First-principles data

compound  space group  case  method  remark  result
gaseous GeClI  -  name: chloroiodogermylene  ωB97M-V//ωB97X-D3(BJ)  not checked against measurements; probably a little low, as the bonds to iodine come out too short  vertical EA 1.40 eV; anion VDE 1.82 eV
L12 Cu3Au  Pm-3m  -  r2SCAN meta-GGA  not checked against measurements  total Fermi surface area, summed over both spins 33.2 Å⁻²; ⟨v_F⟩ 10.8 ×10⁵ m/s; g(E_F), electronic density of states per atom at the Fermi level 0.268 states/(eV atom)
Cu interstitial in a-MgAl₂O₄  -  charge 0, mean over cells' lowest sites  r2SCAN meta-GGA  not checked against measurements; a learned potential made the glass  solution energy referenced to bulk Cu 2.93 eV; E_sol vs. isolated Cu atom -0.97 eV
bare Rh(111) substrate  -  ordered monolayer of the thiol C12H26S (R-SH → RS* + ½ H2, R = dodecyl), 5.36 molecules per nm², 1 per cell  optB88-vdW on rev-vdW-DF2 geometries  not checked against measurements  monolayer formation energy per molecule from the uncoated substrate and the vapor (negative values favorable) -3.09 eV
4H-SiC  P63mc  Ti on Si's site next to interstitial H, 4H polytype, charge -1, Cs symmetry, local vibrational mode: the 2nd highest of 3  r2SCAN meta-GGA  -  harmonic wavenumber 1307 cm-1; harmonic vibrational frequency of the deuterated defect (H → D) 980 cm-1
amorphous SiO₂ with 4.1 OH/nm²  -  full inhibitor layer of pinacolborane (bound by HBpin + H* → BC6H12O2* + H2), 1.45 nm² cell, 2.8 molecules per nm²  r2SCAN+rVV10  this method missed its lab check on layers' densities and losses; one patch of a glass that a learned potential made; sensitive to the site; the slab has a lower form; this layer may not form  reaction energy per molecule, averaged over the layer -1.34 eV; reaction energy for re-adsorption of the most weakly bound molecule -0.97 eV
NiSi₂  -  close-packed ledge of type A, with a fourfold microfacet, on (111)-oriented surfaces, fluorite structure, unreconstructed, terrace ending in a whole Si-Ni-Si layer, one layer high, from the vicinal (335) surface with terraces 12.1 Å wide, lowest-energy edge termination in PBEsol at midway chemical potentials, whose least coordinated atom is Si with 5 neighbours, stoichiometric  LDA on rescaled PBEsol geometries  such dipoles came out smaller than the few measured ones  dipole moment per step-edge period μ_step (positive for a work function decrease) -0.352 D
amorphous 1:1:4 indium-gallium-zinc oxide  -  O atom (neighbours Zn at 1.90 Å (which has 4 O), Zn at 1.90 Å (4 O), In at 2.10 Å (5 O)), defect-free, quenched sample 1  r2SCAN meta-GGA  not checked against measurements; a learned potential made the glass  O 1s BE shift (initial state only) vs. mean O BE of the defect-free film -0.57 eV